Within HSE06, a neutral oxygen vacancy in scheelite-type O4VY (24-site supercell) is found to have a calculated energy of the lowest unoccupied state relative to the highest occupied state of 1.991 eV, a total spin magnetic moment of the cell of 2 Bohr magnetons and a largest atomic spin magnetic moment of 1.305 Bohr magnetons. A neutral antimony vacancy (site 3 of 4) in FeNiSb6 (C2/m, monoclinic) (32-site supercell) was studied in HSE06, where its calculated energy of the lowest unoccupied state relative to the highest occupied state equals 0.000 eV. A phosphorus dopant on a silicon site (next to 4 Si) in GeSi2 (P63/mmc, hexagonal) (substituted fraction x = 1/24) was studied in r2SCAN, where its calculated energy of the lowest unoccupied state relative to the highest occupied state equals 0.000 eV. Within HSE06, orthorhombic F3Yb (remark: 4f levels left out) is found to have a calculated energy of the lowest unoccupied state relative to the highest occupied state of 9.976 eV. Within HSE06, CdPbSn2Te4 (P2/m, monoclinic) is found to have a calculated energy of the lowest unoccupied state relative to the highest occupied state of 0.000 eV. Within HISS, a neutral vanadium-on-tantalum antisite (site 2 of 2) in N4Ta3V (P-6m2, hexagonal) (32-site supercell) is found to have a calculated energy of the lowest unoccupied state relative to the highest occupied state of 0.000 eV. Within HSE06, an antimony dopant on a tellurium site in ordered SnS0.5Te0.5 (Pmc21, orthorhombic) (substituted fraction x = 1/8) is found to have a calculated energy of the lowest unoccupied state relative to the highest occupied state of 0.000 eV. Within PBEsol, As substituting for Cu in stannite Cu2CdSnSe4 (I-42m) (12.5% As) (remark: doubtful: the cell's symmetry or starting geometry may have kept it from a lower structure) is found to have a calculated energy of the lowest unoccupied state relative to the highest occupied state of 0.000 eV. Within r2SCAN, a neutral gallium vacancy (site 3 of 4) in As5BGa4 (R3m, rhombohedral) (70-site supercell) is found to have a calculated energy of the lowest unoccupied state relative to the highest occupied state of 0.000 eV. Within DD-PBE0, a neutral La vacancy in LaBiO3 (P21/c) (40-atom cell) is found to have a calculated energy of the lowest unoccupied state relative to the highest occupied state of 1.325 eV, a total spin magnetic moment of the cell of 1 Bohr magnetons and a largest atomic spin magnetic moment of 0.233 Bohr magnetons. Sn2Ge2BSi7 (Cm) (far pair) was studied in HSE06, where its calculated energy of the lowest unoccupied state relative to the highest occupied state equals 0.000 eV. A phosphorus dopant on a sulfur site (next to 4 Hg) in ordered Hg0.75Zn0.25S0.5Se0.5 (Pmm2, orthorhombic) (substituted fraction x = 1/8) was studied in r²SCAN-L, where its calculated energy of the lowest unoccupied state relative to the highest occupied state equals 0.000 eV. Within PBEsol, a neutral oxygen interstitial defect in Al2BInP4 (R3m, rhombohedral) (32-site supercell) is found to have a calculated energy of the lowest unoccupied state relative to the highest occupied state of 0.000 eV. Within PBEsol, a neutral nickel-on-cobalt antisite in Co2NiRb2S4 (Fmmm, orthorhombic) (36-site supercell) is found to have a calculated energy of the lowest unoccupied state relative to the highest occupied state of 0.123 eV. ordered In0.25Ga0.5Al0.25Sb (C2, monoclinic) was studied in PBEsol+D3, where its calculated energy of the lowest unoccupied state relative to the highest occupied state equals 0.070 eV. A neutral Cu interstitial in In6ReO12 (R-3) (38-atom cell) was studied in HISS, where its calculated energy of the lowest unoccupied state relative to the highest occupied state equals 1.322 eV, its total spin magnetic moment of the cell equals 3 Bohr magnetons and its largest atomic spin magnetic moment equals 1.844 Bohr magnetons. A rubidium dopant on a barium site in Ba3NiO4 (R-3c, rhombohedral) (substituted fraction x = 1/12) was studied in RS-DDH, where its calculated energy of the lowest unoccupied state relative to the highest occupied state equals 1.080 eV, its total spin magnetic moment of the cell equals 9 Bohr magnetons and its largest atomic spin magnetic moment equals 1.817 Bohr magnetons. Within HSE06, a phosphorus dopant on a sulfur site (next to 3 Ba, 1 Ca and 2 Sr) in ordered Ba0.5Sr0.25Ca0.25S (P2/m, monoclinic) (substituted fraction x = 1/16) is found to have a calculated energy of the lowest unoccupied state relative to the highest occupied state of 1.221 eV, a total spin magnetic moment of the cell of 1 Bohr magnetons and a largest atomic spin magnetic moment of 0.641 Bohr magnetons. A neutral sulfur vacancy (next to 1 Mn and 2 Sn) in Mn2S6Sn (C2/m, monoclinic) (27-site supercell) was studied in HSE06, where its calculated energy of the lowest unoccupied state relative to the highest occupied state equals 0.178 eV, its total spin magnetic moment of the cell equals 18 Bohr magnetons and its largest atomic spin magnetic moment equals 3.843 Bohr magnetons. A phosphorus dopant on a lead site (3-fold site) in minium (O4Pb3) (substituted fraction x = 1/12) was studied in HSE06, where its calculated energy of the lowest unoccupied state relative to the highest occupied state equals 0.000 eV. A neutral Sb-on-Ga antisite (site 3 of 7) in Ga7AlAs7Sb (R3m) (48-atom cell) was studied in HSE06, where its calculated energy of the lowest unoccupied state relative to the highest occupied state equals 0.000 eV, its total spin magnetic moment of the cell equals 0.000 Bohr magnetons and its largest atomic spin magnetic moment equals 0.000 Bohr magnetons. Within r2SCAN, an arsenic dopant on a titanium site in O4Sn2Ti (P42/mbc, tetragonal) (substituted fraction x = 1/4) is found to have a calculated energy of the lowest unoccupied state relative to the highest occupied state of 0.000 eV. Within GAM, a neutral In vacancy (site 3 of 5) in In5GaSe4S2 (P3m1) (36-atom cell) is found to have a calculated energy of the lowest unoccupied state relative to the highest occupied state of 0.000 eV. Within DSH, a tellurium dopant on an aluminum site in Rh2O3(II)-type Al2O3 (6.25% Te doping) is found to have a calculated energy of the lowest unoccupied state relative to the highest occupied state of 3.466 eV, a total spin magnetic moment of the cell of 1 Bohr magnetons and a largest atomic spin magnetic moment of 0.610 Bohr magnetons.